amorphous HfO$_2$ with 6.7 OH per nm², recoil ejection of Hf from the surface, Hf sitting 4.27 Å below the top atom, 7-fold coordinated to substrate O, one run after a 27.55 eV kick straight out along the normal, lateral cell area 1.19 nm², 0 K
functional: r²SCAN molecular dynamics
remark: a learned potential made the glass
PE gain (t = 79.3 fs): 13.69 eV
PE gain (t = 97.3 fs): 15.35 eV
PE gain (t = 119.8 fs): 17.45 eV
PE gain (t = 145.3 fs): 19.10 eV
PE gain (t = 172.3 fs): 20.22 eV
PE gain (t = 196.3 fs): 20.42 eV

Si(100)-(2×1), with one OH and one H on each dimer, and every OH on the same side of the row, then modified (OH replaced by F: 3.4 per nm²), recoil ejection of SiF from the surface, kick along the outward normal to the group SiF as a whole, which has 3 Si-Si bonds to the surface and whose Si lies 1.51 Å below the highest atom, 1.18 nm² cell at 0 K, one trajectory after a recoil of 8.666 eV
functional: r²SCAN molecular dynamics
PE gain (t = 8.8 fs): 0.97 eV
PE gain (t = 19.3 fs): 3.01 eV
PE gain (t = 29.8 fs): 4.53 eV
PE gain (t = 44.8 fs): 5.39 eV
PE gain (t = 61.3 fs): 5.67 eV
PE gain (t = 79.3 fs): 6.29 eV

a-SiO$_2$ bearing 4.1 Si–CH$_3$ groups per nm², one impact of a neutral 25 eV Xe atom, incident along the surface normal, path 0.98 Å from H at 1.2 Å above the top and 1.54 Å from H at 1.4 Å above the top, substrate at 0 K, depths relative to the highest host atom, positive downward
functional: r²SCAN molecular dynamics
remark: the total energy wasn't well conserved; one trajectory, not a mean; a learned potential made the glass
PE gain (t = 77.5 fs): 10.18 eV
PE gain (t = 226.7 fs): 9.97 eV
PE gain (t = 437.9 fs): 8.26 eV
PE gain (t = 639.8 fs): 5.72 eV
PE gain (t = 882.4 fs): 3.41 eV

initially bare TiN(100), with N replaced by O at 2.8 per nm², recoil ejection of TiO2 from the surface, single trajectory, E$_{recoil}$ = 16.18 eV, TiO$_2$ with its bridging ligands kicked collectively along the outward normal, 3 Ti–N + 8 O–Ti bonds to the surface, Ti depth 0.22 Å below the top atom, cell area 0.71 nm², 0 K
functional: r²SCAN molecular dynamics
PE gain (t = 8.63 fs): 1.68 eV
PE gain (t = 17.86 fs): 3.89 eV
PE gain (t = 27.6 fs): 5.99 eV
PE gain (t = 40.03 fs): 7.40 eV
PE gain (t = 53.67 fs): 9.28 eV
PE gain (t = 69.93 fs): 11.27 eV